Simulation summary

When interstitial Br diffusion in Ru2Al3 in I4/mmm, no. 139 is calculated with r²SCAN (remark: not checked against measurements; the small cell strains the interstitial, raising its energy; the small cell strains the saddle, raising its energy; reaching this path from the most stable site may cost more), the migration barrier for diffusion within the (001) plane (without zero-point energy) is 2.18 eV and the migration barrier for diffusion within the (001) plane (with zero-point energy) is 2.17 eV.
We ran r²SCAN on interstitial C diffusion in VSi2 in P6222, no. 180 (remark: not checked against measurements; reaching this path from the most stable site may cost more; by separate channels that join only at a higher energy) and found that its migration barrier for diffusion within the (001) plane (without zero-point energy) is 1.16 eV and its migration barrier for diffusion within the (001) plane (with zero-point energy) is 1.15 eV.